WF₆ adsorbate on bixbyite Y₂O₃(111) bearing 3.1 bridging F per nm² from fluorination, adsorbed as the whole molecule, 0.52 per square nanometre | rev-vdW-DF2//r2SCAN+rVV10 (remark: not checked against measurements) | binding energy to the surface (negative if bound) -2.24 eV
single Ru atom inserted into an amorphous SiN:H network with 20 at.% H, EF = Eg/2 above the VBM | r2SCAN+rVV10 on r2SCAN geometries (remark: not checked against measurements; the glass is a bond-switching model) | most stable charge state 0.00 e
amorphous hydrogenated silicon carbonitride (a-SiCN:H) containing 21 at.% hydrogen (Si₄₆N₃₂C₂₆H₂₈ model), reaction Si-N + HF → Si-F + H-N of one molecule with one Si-N bond, one reaction site chosen for its low-lying saddle point, scissile bond 1.81 Å, target Si with a first shell of 2 N and 2 C, leaving N shared by 3 Si at 95° and 130° to the scissile bond | PBE0-D3(BJ) on r2SCAN+rVV10 geometries (remark: barely checked against measurements; the glass is a bond-switching model; this glass's gap and easiest reactions may be those of defects; probably about 0.2 eV too low, to judge by coupled cluster on molecules; the highest of 2 saddles) | reaction barrier measured from the free molecule and the empty glass -0.14 eV | energy barrier relative to the most stable pre-reaction complex at the bond 0.10 eV
zero-bias junction of w-Al₀.₆₇Sc₀.₃₃N(0001) with Al-terminated RhAl(001) on both sides, 8 cation planes thick, ordered alloy with zigzag chains of the rarer cation, CsCl-type RhAl strained to fit the film, abrupt single-domain model, planes counted from the interface that the polarization points away from | r2SCAN+rVV10 (remark: not checked against measurements; the electrode is strained by up to 5.3%) | N(EF) in cation plane 7 0.0046 per eV per cation | N(EF) in cation plane 8 0.044 per eV per cation
C₂H₆* on Si-terminated TiSi(210) (cell axes b < c < a) | RPBE//rev-vdW-DF2 (remark: the same calculation in rev-vdW-DF2 missed its lab check) | ΔE_ads (negative for stable adsorption) 0.12 eV | formation energy relative to CH₄(g) and H₂(g) 0.95 eV
otherwise clean Si(001)-2×1, band of the bend of GeH bonded to Ge and two Si (4 modes per cell) at the reacting site before the step H* + H* → H2(g) (at the two atoms of one dimer (Ge-H and Ge-H)), 2.4 nm² cell | r2SCAN+rVV10 | ω_harm (lowest mode of the band) 539 cm⁻¹ | upper end of the band's harmonic frequency range 574 cm⁻¹
single Na impurity in organosilicate low-k glass (SiCOH) with one methyl group for each three Si, defect charge 0, ensemble average over cells | r2SCAN meta-GGA (remark: the glass is a bond-switching model; charge or spin leaves the guest in some cells) | q_Bader(Na) at the migration saddle 0.63 e | total magnetic moment at the transition state of migration 1 μ_B | shortest interatomic distance to Na at the migration transition state 2.43 Å | elastic strain energy of the glass network at the migration transition state 0.18 eV
α-AlF3(01-12) at its sixfold site, ligand transfer F* + SiCl4 → Cl* + SiFCl3, which hands Cl to a top Al atom (originally bonded to 6 F; already with 2 Cl in place of as many F), 1.92 nm² cell | HSE06-D3(BJ)//r2SCAN+rVV10 (remark: r2SCAN+rVV10 missed its lab check on barriers; the products lie above the transition state; the saddle covers only part of the step) | intrinsic activation energy (relative to the adsorbed reactant) 0.78 eV | saddle-point energy relative to the separated reactants 0.13 eV
CF₂ on α-quartz SiO₂(0001) with 9.7 geminal silanols per nm², adsorbed as the whole molecule, 0.70 per square nanometre | ωB97M-V//r2SCAN+rVV10 (remark: the same calculation in r2SCAN+rVV10 missed its lab check; at best metastable, as a reacted form is lower in r2SCAN+rVV10) | binding energy to the surface (negative if bound) -0.22 eV
bare C54-TiSi2(001), surface Ti atom (bonded to 7 Si, and to N of the adsorbate; 0.2 Å above the adsorbate-free surface's top heavy atom) beside intact adsorbed SiMe3(NMe2), coverage 0.64 per nm² | r2SCAN ΔSCF on r2SCAN+rVV10 geometries (remark: its lab check passed, but had no case like this; the thin slab distorts; the surface is metastable, as it has a lower form; a bond of the surface opens) | XPS chemical shift of Ti 2p3/2 from the substrate component 0.79 eV | initial-state Ti 2p3/2 chemical shift referenced to the substrate signal 1.19 eV | relaxation contribution to the Ti 2p3/2 chemical shift with respect to the substrate peak -0.40 eV
polar orthorhombic (Pca21) ZrO2 with Sb on 12.5% of the cation sites and compensating vacancies on 3.12% of the O sites, stress-free, one quasi-random Zr28Sb4O62 cell, single domain, axis 1 the long one and 3 along the polarization as counted from fluorite | r2SCAN+rVV10 (remark: not checked against measurements; functionals disagree widely) | effective d33,f of a film clamped by its substrate, along c -9.02 pm/V
Ce-substituted Pca2₁ ZrO₂, 12.5% of cation sites, (111)-oriented film at 0% biaxial strain, single Zr₂₈Ce₄O₆₄ special quasirandom structure | r2SCAN+rVV10 | mean Born dynamical charge of Ce 5.56 e | mean Born dynamical charge of Zr 5.44 e | mean Born dynamical charge of O -2.73 e
the reaction Ru(C6H6)(chd)* → Ru(chd)* + C6H6* on Ru(0001) precovered with 7.5 O per nm², 1.59 nm² cell, chd: 1,3-cyclohexadiene | optB88-vdW//rev-vdW-DF2 (remark: the same calculation in rev-vdW-DF2 missed its lab check on clean surfaces' barriers; any barrier to entering the layer is left out; DFT didn't follow the whole path; the saddle is mainly another motion than the bond's breaking) | Ea,app (from the gas-phase reactant) -0.28 eV
non-crystalline In–Ga–Zn oxide with [In]:[Ga]:[Zn] = 2:1:1, O atom (bonded to 2 In and 1 Zn; to 3 In and 1 Zn without the defect; 3.81 Å from the defect) at an O vacancy holding one H (charge -1; as H on metal; the missing O was bonded to 4 In; nearest metals In at 1.9 Å, In at 2.4 Å, In at 2.7 Å, In at 2.9 Å and In at 3.5 Å) | r2SCAN meta-GGA (remark: such values missed their lab check; a learned potential made the glass; it may ionize in a larger cell; metals trap two of the electrons, and in HSE06 such forms are almost never as stable as charge +1; the sign means little, as η is near 1) | C_Q(¹⁷O) 3.40 MHz | asymmetry parameter η of the electric field gradient tensor 0.94
pristine Cu(111), surface Cu atom (bonded to 9 Cu, and to Si of the adsorbate; level with the adsorbate-free surface's top heavy atom; Cu-Cu 2.48 to 2.58 Å, Cu-adsorbate Si 2.79 Å) beside reacted Si(nPr)Cl3 (split into C3H7Cl2Si (on Cu) and Cl (on Cu)), surface coverage 1.14 nm⁻² | RPBE ΔSCF on r2SCAN+rVV10 geometries (remark: its lab check passed, but had no case like this; other products may be lower) | BE(Cu 2p3/2) relative to the Fermi edge with single-line experimental calibration 932.61 eV | XPS chemical shift of Cu 2p3/2 from the substrate component -0.20 eV
pristine Co(0001), ordered monolayer of the amine C8H19N (R-NH2 → RNH2*, R = octyl), molecules packed at 3.81 per nm², 1 to a cell | rev-vdW-DF2 (remark: not checked against measurements) | per-molecule reaction energy ΔEr (from the uncoated surface and gaseous reactant, ΔEr < 0 favorable) -1.41 eV | areal reaction energy ΔE/A (uncoated surface and gas as reference, ΔE < 0 favorable) -5.4 eV/nm² | work function of the bare surface 5.22 eV